DFT results

adsorbed N(CH3)2 on Mo(321) with preadsorbed C at 7.2 atoms/nm², in-plane cell area 1.67 nm² by rev-vdW-DF2 (remark: the surface itself rearranges) -> nearest-neighbour N_ads–Mo_surf distance 2.09 Å, r(C–H) within the adsorbate 1.10 Å, r(C–N) within the adsorbate 1.48 Å